## orthorhombic CuNa$_2$As (Cmcm), point defect V$_{Na}^{×}$, 32-atom simulation cell, with respect to the elemental phases
DFT (LDA) results
remark: doubtful: it includes the strain energy of another functional's geometry
energy of formation: 1.68 eV

## cubic CoIrW$_6$ (Pm$\bar{3}$), point defect Ir$_{W}^{×}$, 32-atom simulation cell, with respect to the elemental phases
r2SCAN+rVV10 results
energy of formation: -0.37 eV